{"compound": "La₆NiRu₂Cl₃", "space_group": "C2/m", "method": "r²SCAN+rVV10", "Re(ε) at 633 nm": 7.8, "imaginary part of the dielectric function at 633 nm": 11}
{"compound": "MgRh₃B", "space_group": "Pm3̄m", "method": "r²SCAN", "Re(ε) at 633 nm": 7.1, "imaginary part of the dielectric function at 633 nm": 33}
{"compound": "CrNi₆Ir", "space_group": "I4/mmm", "method": "r²SCAN", "Re(ε) at 633 nm": -13, "imaginary part of the dielectric function at 633 nm": 30}
{"compound": "Ta₃GaB₂", "space_group": "P6₃/mmc", "method": "r²SCAN", "Re(ε) at 633 nm": 5.0, "imaginary part of the dielectric function at 633 nm": 23}
{"compound": "MoCr2MnAl2", "space_group": "P4mm", "method": "r²SCAN", "Re(ε) at 633 nm": 13, "imaginary part of the dielectric function at 633 nm": 25}
{"compound": "SrY₂Zn₃", "space_group": "P4/mmm", "method": "r²SCAN", "Re(ε) at 633 nm": -2.3, "imaginary part of the dielectric function at 633 nm": 15}
{"compound": "antiperovskite Sc₃AlC", "space_group": "Pm3̄m", "method": "r²SCAN", "Re(ε) at 633 nm": 13, "imaginary part of the dielectric function at 633 nm": 11}
{"compound": "ScRuCuGa", "space_group": "F4̄3m", "method": "r²SCAN", "Re(ε) at 633 nm": 2.7, "imaginary part of the dielectric function at 633 nm": 12}
{"compound": "Ta₆NbIr", "space_group": "Cmmm", "method": "r²SCAN", "Re(ε) at 633 nm": -6.1, "imaginary part of the dielectric function at 633 nm": 24}
{"compound": "VWIr₆", "space_group": "P4/mmm", "method": "r²SCAN", "Re(ε) at 633 nm": 0.99, "imaginary part of the dielectric function at 633 nm": 46}
{"compound": "NbCoIrZn", "space_group": "F-43m", "method": "r²SCAN", "Re(ε) at 633 nm": 17, "imaginary part of the dielectric function at 633 nm": 23}
{"compound": "CrNi5Sb", "space_group": "P4/mmm", "method": "r²SCAN", "Re(ε) at 633 nm": -13, "imaginary part of the dielectric function at 633 nm": 29}
{"compound": "NiCu6Zn5", "space_group": "Immm", "method": "r²SCAN", "Re(ε) at 633 nm": -18, "imaginary part of the dielectric function at 633 nm": 10}
{"compound": "Ti₄N₃", "space_group": "Cmmm", "method": "r²SCAN", "Re(ε) at 633 nm": -5.8, "imaginary part of the dielectric function at 633 nm": 24}
{"compound": "AuSbTe", "space_group": "P3m1", "method": "r²SCAN+rVV10", "Re(ε) at 633 nm": -32, "imaginary part of the dielectric function at 633 nm": 23}
{"compound": "SrPdZn₂In", "space_group": "Imm2", "method": "r²SCAN", "Re(ε) at 633 nm": -18, "imaginary part of the dielectric function at 633 nm": 12}
{"compound": "LiCaGa4", "space_group": "P-6m2", "method": "r²SCAN", "Re(ε) at 633 nm": 1.5, "imaginary part of the dielectric function at 633 nm": 26}
{"compound": "CuIn₃As₂Se₂", "space_group": "P4̄m2", "method": "r²SCAN+rVV10", "Re(ε) at 633 nm": 11, "imaginary part of the dielectric function at 633 nm": 5.1}
{"compound": "Hf₃Ni₂RhGa₃", "space_group": "P6̄2m", "method": "r²SCAN", "Re(ε) at 633 nm": 15, "imaginary part of the dielectric function at 633 nm": 19}
{"compound": "YCrMnSi2", "space_group": "I-4m2", "method": "r²SCAN", "Re(ε) at 633 nm": 9.5, "imaginary part of the dielectric function at 633 nm": 21}
{"compound": "Y₆SbAs₃Se₂", "space_group": "C2/m", "method": "r²SCAN+rVV10", "Re(ε) at 633 nm": 6.4, "imaginary part of the dielectric function at 633 nm": 4.5}
{"compound": "VIr₃", "space_group": "Pmmn", "method": "r²SCAN", "Re(ε) at 633 nm": 15, "imaginary part of the dielectric function at 633 nm": 49}
{"compound": "La2Rh5Zn12", "space_group": "R-3m", "method": "r²SCAN", "Re(ε) at 633 nm": -6.2, "imaginary part of the dielectric function at 633 nm": 18}
{"compound": "Sr₂AgSi₂", "space_group": "C2/m", "method": "r²SCAN", "Re(ε) at 633 nm": 5.4, "imaginary part of the dielectric function at 633 nm": 11}